HSE06-D3(BJ)//r2SCAN+rVV10 with a CCSD(T) cluster correction predicts that the etch step (*O)3Si(CH3) + H2O(g) → (*O)2Si(CH3)(OH) + *OH (H2O breaking the Si-O back bond) on hydroxylated α-cristobalite SiO₂(101) (4.9 OH/nm², single silanols) (cell area 1.63 nm²) (remark: r2SCAN+rVV10 missed its lab check on barriers) has a ΔE‡ relative to the adsorbed reactants of 2.23 eV, a transition-state energy relative to the separated reactants of 1.68 eV and an activation energy of the reverse reaction of 1.61 eV. rev-vdW-DF2//r2SCAN+rVV10 gives the reaction MoO2Cl2 → MoOCl2(H)* + O* (in which the surface's Si-Si bond parts, with what it took from the surface in brackets) on Si(100)-(2×1):OH,H (one pair per dimer, OH confined to one side of the dimer row) (surface cell area 1.18 nm²) (remark: r2SCAN+rVV10 missed its lab check on barriers) a transition-state energy relative to the adsorbed state of 1.22 eV and a transition-state energy relative to the separated reactants of 0.39 eV.